Crystal & Space group & System & Functional & Calculated largest spacing between adjacent energy levels near the Fermi level [eV] & Calculated energy gap between occupied and unoccupied states [eV] \\
\hline
Zn6SeTe5 & Pmm2 & Cd substituting for Zn (site 1 of 4), 1 in 12 & vdW-DF-cx & 1.093 & 1.093 \\